Computed values

rhombohedral tungsten disulfide was studied in vdW-DF2, where its calculated smallest direct gap equals 1.567 eV. In experiments on WS2 (R3m), the smallest direct gap is 2.06 eV (3R, 77 K, A exciton transition energy, exciton binding not added).